Calculations on a vacuum-separated Hf0.5Zr0.5O2 (001) slab containing 3 cation planes and constructed from the non-centrosymmetric orthorhombic structure (space group Pca2_1) (polar along c, Hf and Zr ordered in alternate layers, positive face with 2 adsorbed H2O minus 1 H⁺, negative face with 2 adsorbed H2O plus 1 H⁺, all per 26 Å²) with r2SCAN+rVV10 (remark: not checked against measurements) yield a surface stress component parallel to the 5.04 Å lattice vector (positive = tensile) of -0.09 N/m, a surface stress perpendicular to the 5.04 Å cell edge (tensile positive) of -1.30 N/m and an absolute shear surface stress along the 5.04 Å lattice vector of 1.02 N/m. Calculations on the F_i–O_i pair in c-Si (charge -1, Cs symmetry, atom: the defect's O, with 2 Si as neighbours) with DFT-r2SCAN yield an Einstein frequency along the stiffest axis (all other atoms fixed) of 877 cm^-1, a middle principal Einstein frequency of the atom with the rest of the lattice held fixed of 480 cm^-1 and a lowest vibrational wavenumber from the single-atom partial Hessian (all other atoms frozen) of 177 cm^-1. With ωB97X-D3(BJ), we obtain for gaseous MoCp2H2⁺ (doublet, cation of: bis(cyclopentadienyl)dihydridomolybdenum) a stockholder (Hirshfeld) charge on Mo of 0.53 e, a charge on each cyclopentadienyl moiety by Hirshfeld partitioning of 0.28 e, a partial charge (Hirshfeld) per terminal H on the central Mo of -0.04 e, a spin population (Hirshfeld) of the molybdenum atom of 0.85, a Hirshfeld spin population on each cyclopentadienyl ligand of 0.07 and a Hirshfeld spin population ρ_spin of each single-atom H substituent on the central Mo of 0.01. Calculations on the reaction [C4H7O2]* + HfCp(NMe2)3 → NMe2* + [C4H7O2]Hf(C5H5)(NMe2)2 (HfCp(NMe2)3 = (cyclopentadienyl)tris(dimethylamido)hafnium) at a full inhibitor layer of butanoic acid (bound by nPrCOOH + NH2* → C4H7O2* + NH3; 4.3 per nm²) on a-Si3N4 slab terminated by NH2 (4.3 nm⁻²) and NH (4.3 nm⁻²) (surface cell area 1.16 nm²) with rev-vdW-DF2//r2SCAN+rVV10 (remark: not checked against measurements; from a constrained structure, not a true saddle; its edge-sharing tetrahedra may be unusually reactive; one patch of a glass that a learned potential made; the slab has a lower form) yield an energy of the transition state with respect to the separated reactants of 6.11 eV and an energy barrier with respect to the adsorbed state of 6.88 eV. With PBE0-D3(BJ) on r2SCAN+rVV10 geometries, we obtain for the reaction B-O + H2 → B-H + H-O of one molecule with one B-O bond in borophosphosilicate glass with three B and two P to 14 Si (modelled as Si28B6P4O75) (at one 1.35 Å bond picked as typical, with the attacked B bonded to 3 O, and the leaving O to 1 B and 1 Si at an angle of 142° to the bond) (remark: the glass is a bond-switching model) a computed zone-center band gap of the bare supercell before adding the molecule of 7.81 eV, a computed zone-center band gap of the supercell with the intact molecule next to the reaction site of 7.86 eV, a computed zone-center band gap of the transition-state supercell of 7.74 eV and a computed cell bandgap at the Γ point after the reaction of 7.77 eV. Calculations on the C_i–O_i pair in 4H-SiC (ground-state structure at each charge state q) with DFT-r2SCAN (remark: not checked against measurements) yield a relaxation volume ΔV_rel of the +1 charge state, Fermi energy at the valence band edge of 18.8 Å3, a relaxation volume in charge state +1 with the Fermi level at the conduction band minimum of 19.2 Å3, a slope of defect formation energy vs. (001) biaxial tensile strain, charge state +1, Fermi level at VBM of -292 meV/%, a dE_f/dε for uniaxial stress ∥ [100] (ε > 0 in tension, q = +1, E_F = E_VBM, min. over orientations) of -165 meV/% and a max. dE_f/dε over orientations (uniaxial stress ∥ [100], tensile ε > 0, q = +1, E_F = E_VBM) of -21 meV/%. With LDA on r2SCAN+rVV10 geometries, we obtain for an O-site vacancy at the (010)-plane 180° domain wall in Pca2₁ orthorhombic HfO2 (with the tetragonal pattern reversed and the polar layers in register, which is locally Pbca, at +1% biaxial strain across the polar axis, charge +2, defect at (0.25, 0.25, 0.25) of the non-polar parent's cell, 4-fold O site, one defect per 53 Å² of wall, wall moving with oxygen crossing the cation plane) (remark: not checked against measurements) a barrier to domain-wall motion in the defect-free reference, same wall area of 0.855 eV. Calculations on gaseous Rh(C5Me5)(CO) (name: carbonyl(pentamethylcyclopentadienyl)rhodium) with ωB97M-V without VV10//ωB97X-D3(BJ) (remark: not checked against measurements; a ground state's spin is unsure) yield an electronic contribution to the mean static polarizability of 24.8 Å3. With PBE0-D3(BJ), we obtain for the gas-phase reaction Nb(NtBu)I3 → Nb(NtBu)I2 + I (remark: not checked against measurements) a bond dissociation energy at 298 K (as an enthalpy) of 306.5 kJ mol⁻¹ and an entropy of reaction at 298 K and 1 bar of 166 J/(mol K). Calculations on the elementary step MoO2Br2* → MoO2Br* + Br* on Br-covered Mo(110) with 5.3 preadsorbed Br atoms per nm² (supercell area of 1.12 nm²) with r2SCAN+rVV10//rev-vdW-DF2 (remark: the same calculation in rev-vdW-DF2 missed its lab check on clean surfaces' barriers; the layer rearranges into a higher form than its reference, and a lower one may exist; the barrier may be too high, as the path starts above the reactants' lowest state) yield a transition-state energy relative to the adsorbed reactant of 0.50 eV. With DFT-r2SCAN, we obtain for regular Al-O bond near the a-Al2O3/a-InGaZn4O7 interface (0.9 Å into the amorphous Al2O3 from interface 1, total charge 0, reaction: Al-O + H2 → Al-H + H-O) (remark: one path at one site in one model; the reactants have a lower arrangement; not checked against measurements) an activation barrier in the forward direction of 0.89 eV and a ΔE = E_final − E_initial of 0.50 eV. Calculations on the symmetric tilt grain boundary on the (307) plane about the [010] axis in WSi2 (C11b structure) with DFT-r2SCAN (remark: not checked against measurements; the cut leaves faces that lie above the crystal's plain ones) yield a work of separation (W_sep) of 3.93 J m-2. With HISS, we obtain for the O-site N dopant in amorphous InGaZnO (In/Ga/Zn = 2/1/2) (where the host O had one 1.82 Å bond to Ga and three bonds to In of 2.17, 2.27 and 2.31 Å) (remark: a learned potential made the glass; not checked against measurements, and a related check on crystals missed; one site in one model) a (+/-) CTL below the CBM of 1.56 eV and a (+/-) CTL above the VBM of 1.67 eV. With r2SCAN+rVV10//rev-vdW-DF2, we obtain for the reaction Ru(EtCp)(dmpd)* → Ru(dmpd)* + (EtCp)* on Ru(0001) precovered with 0.6 (EtCp) per nm² (1.59 nm² cell, dmpd: 2,4-dimethylpentadienyl) (remark: the same calculation in rev-vdW-DF2 missed its lab check on clean surfaces' barriers; DFT didn't follow the whole path; the saddle is mainly another motion than the bond's breaking) a transition-state energy relative to the adsorbed reactant of 1.10 eV. Calculations on a Si atom (in a molecule with no bond to the surface; bonded to 2 H and 2 N) of intact adsorbed SiH2(NHtBu)2 on amorphous SiO2 with 4.1 OH per nm² (coverage 0.69 per nm²) with PBEsol ΔSCF on r2SCAN+rVV10 geometries (remark: its lab check passed, but had no case like this; one small patch, and a learned potential made the glass; the surface is metastable, as it has a lower form) yield a Si 2p3/2 binding energy (referenced to the vacuum level of the adsorbate-free surface, calibrated to one measured line) of 106.32 eV and a Si 2p3/2 CLS relative to the substrate component of -2.27 eV. Calculations on the gas-phase electron-impact dissociative ionization GeH2F2 + e⁻ → H⁺ + GeHF2 + 2e⁻ with ωB97M-V//ωB97X-D3(BJ) (remark: not checked against measurements) yield an E_th (thermochemical, 0 K) of 16.94 eV.